Q: What does r2SCAN meta-GGA give for an O atom (bonded to 2 Ga and 1 Zn; 2.49 Å from the defect) at interstitial H (charge -1; as a hydroxyl; nearest metals Ga at 2.4 Å, Zn at 2.5 Å, Zn at 2.9 Å, Zn at 2.9 Å and Ga at 3.1 Å) in amorphous InGaZnO4 (cooled at 3 K/ps) (remark: not checked against measurements; a learned potential made the glass; metals trap two of the electrons, and in HSE06 such forms are almost never as stable as charge +1; without the cell's charged background, about 0.2 eV higher per unit of positive charge; with the core hole its sign may differ)?
A: The O 1s binding energy shift without final-state effects, relative to the O average in the defect-free film is -0.01 eV and the initial-state chemical shift of the O 1s XPS binding energy from the same atom's defect-free value is -0.14 eV.

Q: What does r2SCAN meta-GGA give for an O atom (bonded to 1 In, 1 Ga and 2 Zn; 2.96 Å from the defect) at interstitial H (charge +1; as a hydroxyl; nearest metals In at 2.5 Å, Zn at 2.5 Å, In at 2.7 Å, In at 2.7 Å and Zn at 2.7 Å) in amorphous multicomponent oxide with In, Ga and Zn cations in a mole ratio of 1:1:2 (remark: not checked against measurements; a learned potential made the glass; without the cell's charged background, about 0.2 eV higher per unit of positive charge; with the core hole its sign may differ)?
A: The O 1s binding energy shift without final-state effects, relative to the O average in the defect-free film is -0.13 eV and the initial-state chemical shift of the O 1s XPS binding energy from the same atom's defect-free value is 0.12 eV.

Task: estimate the r2SCAN meta-GGA result for an O atom (bonded to 3 In; 3.32 Å from the defect) at interstitial H (charge +1; as a hydroxyl; nearest metals In at 2.6 Å, In at 2.6 Å, In at 2.7 Å, Ga at 2.8 Å and Ga at 2.9 Å) in amorphous multicomponent oxide with In, Ga and Zn cations in a mole ratio of 3:1:2 (remark: not checked against measurements; a learned potential made the glass; without the cell's charged background, about 0.2 eV higher per unit of positive charge; with the core hole its sign may differ).
Answer: O 1s binding energy shift without final-state effects, relative to the O average in the defect-free film 0.09 eV and initial-state chemical shift of the O 1s XPS binding energy from the same atom's defect-free value 0.20 eV

Task: estimate the r2SCAN meta-GGA result for an O atom (bonded to 3 In and 1 Zn; 3.86 Å from the defect) at interstitial H (charge -1; as a hydroxyl; nearest metals Ga at 2.4 Å, In at 2.4 Å, Zn at 2.5 Å, Zn at 2.7 Å and In at 3.1 Å) in amorphous multicomponent oxide with In, Ga and Zn cations in a mole ratio of 2:2:1 (remark: not checked against measurements; a learned potential made the glass; metals trap two of the electrons, and in HSE06 such forms are almost never as stable as charge +1; includes a lasting rearrangement of the glass; without the cell's charged background, about 0.2 eV higher per unit of positive charge; with the core hole its sign may differ).
Answer: O 1s binding energy shift without final-state effects, relative to the O average in the defect-free film -0.74 eV and initial-state chemical shift of the O 1s XPS binding energy from the same atom's defect-free value -0.05 eV

Task: estimate the r2SCAN meta-GGA result for an O atom (bonded to 1 In and 3 Ga; 2.69 Å from the defect) at interstitial H (charge +1; as a hydroxyl; nearest metals Ga at 2.5 Å, Ga at 2.6 Å, In at 2.7 Å, In at 2.8 Å and In at 2.9 Å) in indium gallium oxide (amorphous, 2 In per 1 Ga) (remark: not checked against measurements; a learned potential made the glass; without the cell's charged background, about 0.2 eV higher per unit of positive charge; with the core hole its sign may differ).
Answer: O 1s binding energy shift without final-state effects, relative to the O average in the defect-free film 0.46 eV and initial-state chemical shift of the O 1s XPS binding energy from the same atom's defect-free value -0.01 eV

Q: What does r2SCAN meta-GGA give for an O atom (bonded to 1 Ga and 2 Zn; 3.36 Å from the defect) at an O vacancy (charge +2; the missing O was bonded to 1 Ga and 2 Zn; nearest metals Zn at 2.5 Å, Zn at 2.5 Å, Ga at 2.9 Å, Ga at 3.1 Å and Ga at 3.4 Å) in gallium zinc oxide (amorphous, 1 Ga per 2 Zn) (remark: not checked against measurements; a learned potential made the glass; includes a lasting rearrangement of the glass; without the cell's charged background, about 0.2 eV higher per unit of positive charge; with the core hole its sign may differ)?
A: The O 1s binding energy shift without final-state effects, relative to the O average in the defect-free film is -0.07 eV and the initial-state chemical shift of the O 1s XPS binding energy from the same atom's defect-free value is 0.02 eV.

Task: estimate the r2SCAN meta-GGA result for an O atom (bonded to 2 In, 1 Ga and 1 Zn; to 2 In and 1 Ga without the defect; 3.83 Å from the defect) at interstitial H (charge +1; as a hydroxyl; nearest metals Zn at 2.3 Å, In at 2.4 Å, Ga at 2.5 Å, Zn at 2.7 Å and In at 3.0 Å) in amorphous multicomponent oxide with In, Ga and Zn cations in a mole ratio of 4:2:3 (remark: not checked against measurements; a learned potential made the glass; includes a lasting rearrangement of the glass; without the cell's charged background, about 0.2 eV higher per unit of positive charge; with the core hole its sign may differ).
Answer: O 1s binding energy shift without final-state effects, relative to the O average in the defect-free film 0.46 eV and initial-state chemical shift of the O 1s XPS binding energy from the same atom's defect-free value 0.76 eV

Task: estimate the r2SCAN meta-GGA result for an O atom (bonded to 2 In and 2 Zn; 3.97 Å from the defect) at interstitial H (charge +1; as a hydroxyl; nearest metals Zn at 2.3 Å, Zn at 2.4 Å, In at 2.4 Å, Zn at 2.4 Å and In at 2.8 Å) in indium zinc oxide (amorphous, 1 In per 2 Zn) (remark: not checked against measurements; a learned potential made the glass; without the cell's charged background, about 0.2 eV higher per unit of positive charge; with the core hole its sign may differ).
Answer: O 1s binding energy shift without final-state effects, relative to the O average in the defect-free film -0.23 eV and initial-state chemical shift of the O 1s XPS binding energy from the same atom's defect-free value 0.06 eV

Q: What does r2SCAN meta-GGA give for an O atom (bonded to 3 Ga; 3.19 Å from the defect) at an O vacancy (charge +2; the missing O was bonded to 3 Ga; nearest metals Ga at 1.7 Å, Ga at 2.0 Å, Ga at 2.0 Å, Ga at 3.0 Å and Ga at 3.5 Å) in Ga$_{2}$O$_{3}$ in the amorphous state (remark: not checked against measurements; a learned potential made the glass; includes a lasting rearrangement of the glass; without the cell's charged background, about 0.2 eV higher per unit of positive charge; with the core hole its sign may differ)?
A: The O 1s binding energy shift without final-state effects, relative to the O average in the defect-free film is 0.50 eV and the initial-state chemical shift of the O 1s XPS binding energy from the same atom's defect-free value is -0.04 eV.

Task: estimate the r2SCAN meta-GGA result for an O atom (bonded to 4 In; 2.70 Å from the defect) at an O vacancy (charge +2; the missing O was bonded to 3 In and 1 Zn; nearest metals Zn at 2.1 Å, In at 2.2 Å, In at 2.8 Å, In at 2.9 Å and Ga at 3.1 Å) in amorphous multicomponent oxide with In, Ga and Zn cations in a mole ratio of 2:1:1 (remark: not checked against measurements; a learned potential made the glass; includes a lasting rearrangement of the glass; without the cell's charged background, about 0.2 eV higher per unit of positive charge; with the core hole its sign may differ).
Answer: O 1s binding energy shift without final-state effects, relative to the O average in the defect-free film 0.20 eV and initial-state chemical shift of the O 1s XPS binding energy from the same atom's defect-free value 0.31 eV

Task: estimate the r2SCAN meta-GGA result for an O atom (bonded to 1 In, 1 Ga and 2 Zn; to 1 In, 1 Ga and 1 Zn without the defect; 3.15 Å from the defect) at an O vacancy (charge 0; the missing O was bonded to 1 In, 1 Ga and 2 Zn; nearest metals Ga at 1.7 Å, Zn at 1.7 Å, Zn at 1.9 Å, In at 2.8 Å and Ga at 3.5 Å) in amorphous In-Ga-Zn oxide (In:Ga:Zn = 1:3:6) (remark: not checked against measurements; a learned potential made the glass; with the core hole its sign may differ).
Answer: O 1s binding energy shift without final-state effects, relative to the O average in the defect-free film -0.12 eV and initial-state chemical shift of the O 1s XPS binding energy from the same atom's defect-free value -0.12 eV

Task: estimate the r2SCAN meta-GGA result for an O atom (neighbours In at 2.07 Å (which has 6 O), In at 2.10 Å (6 O), In at 2.10 Å (5 O); 2.62 Å from the defect) at interstitial H (charge -1; as H on metal; nearest metals In at 1.8 Å, In at 2.1 Å, In at 3.1 Å, In at 3.5 Å and In at 3.7 Å) in indium gallium oxide (amorphous, 3 In per 1 Ga) (remark: not checked against measurements; a learned potential made the glass; usually not the lowest form at this charge; without the cell's charged background, about 0.2 eV higher per unit of positive charge; with the core hole its sign may differ).
Answer: O 1s binding energy shift without final-state effects, relative to the O average in the defect-free film -0.71 eV and initial-state chemical shift of the O 1s XPS binding energy from the same atom's defect-free value -1.06 eV

Q: What does r2SCAN meta-GGA give for an O atom (bonded to 1 In and 2 Ga; 3.72 Å from the defect) at an O vacancy holding one H (charge +1; as H on metal; the missing O was bonded to 1 In and 2 Ga; nearest metals Ga at 1.9 Å, In at 2.0 Å, Ga at 2.9 Å, In at 3.1 Å and Zn at 3.3 Å) in amorphous multicomponent oxide with In, Ga and Zn cations in a mole ratio of 1:2:1 (remark: not checked against measurements; a learned potential made the glass; includes a lasting rearrangement of the glass; without the cell's charged background, about 0.2 eV higher per unit of positive charge; with the core hole its sign may differ)?
A: The O 1s binding energy shift without final-state effects, relative to the O average in the defect-free film is 0.28 eV and the initial-state chemical shift of the O 1s XPS binding energy from the same atom's defect-free value is -0.28 eV.

Q: What does r2SCAN meta-GGA give for an O atom (bonded to 1 In and 2 Ga; 3.05 Å from the defect) at an O vacancy (charge 0; the missing O was bonded to 2 In, 1 Ga and 1 Zn; nearest metals In at 1.6 Å, In at 2.0 Å, Zn at 2.5 Å, Ga at 2.8 Å and Zn at 3.6 Å) in amorphous multicomponent oxide with In, Ga and Zn cations in a mole ratio of 5:1:3 (remark: not checked against measurements; a learned potential made the glass; with the core hole its sign may differ)?
A: The O 1s binding energy shift without final-state effects, relative to the O average in the defect-free film is 0.73 eV and the initial-state chemical shift of the O 1s XPS binding energy from the same atom's defect-free value is 0.15 eV.